Calculated properties

Task: estimate the PBEsol on r²SCAN geometries result for the recoil ejection of F from the surface of Si(111), with one H on each top Si atom, then modified (added HF: 3.5 per nm²) (kick along the outward normal to the F atom, which has 1 F-Si bond to the surface and lies 0.28 Å below the highest atom, 1.15 nm² cell at 0 K) (remark: the same calculation in r2SCAN missed its lab check on differences between elements' cohesive energies).
Answer: vertical dissociation energy for removing a neutral fluorine atom at fixed geometry 7.06 eV

Task: estimate the DFT (r2SCAN) result for the recoil ejection of AlF from the surface of initially bare Al(110), then modified (added F: 2.2 per nm²) (kick along the outward normal to the group AlF as a whole, which has 7 Al-Al bonds to the surface and whose Al lies 1.67 Å below the highest atom, 0.90 nm² cell at 0 K) (remark: this method missed its lab check on differences between elements' cohesive energies).
Answer: energy cost of removing a neutral AlF group with both fragment and surface held rigid 2.26 eV